Computed values

When MnCoPt$_{4}$Ni$_{8}$ in No. 2 is calculated with HSE06 (remark: doubtful: it includes the strain energy of another functional's geometry), the formation energy is -0.3 eV per atom.
We ran optPBE-vdW on the $\mathrm{Cu_{i}}$ (q = 0) defect in K$_{2}$CuPbN$_{6}$O$_{12}$ in No. 69 (supercell size: 44 atoms, reference: pure elements) (remark: doubtful: it includes the strain energy of another functional's geometry) and found that its formation energy is 1.3 eV.